First-principles data

Crystal & Symmetry & Method & Result \\
\hline
HfS2 & R-3m, rhombohedral & r²SCAN+D3(BJ) & calculated smallest direct gap 2.357 eV \\
NiAg3 & Pmmm & PBEsol & transverse speed of sound in a polycrystal 1.799 km/s; elastic Debye temperature 245.0 K \\